First-principles data

CuRhTe4 [No. 10]; HSEsol; lowest zone-center optical phonon frequency (negative if imaginary): 64.27 cm^-1
In2CuAgS2Te2 [No. 5]; LDA (remark: doubtful: it includes the strain energy of another functional's geometry); E_f: -0.32 eV atom⁻¹